RPBE//r²SCAN+rVV10 gives the reaction Al(PMe3)2* + 3 F* → AlF3(PMe3)2(g) at the added Al atom (originally bonded to 5 F) on α-AlF$_3$(01-12) plus one AlF$_3$ unit (1.92 nm² cell) (remark: not checked against measurements; a state may be metastable) a desorption energy of the etching product of 1.26 eV.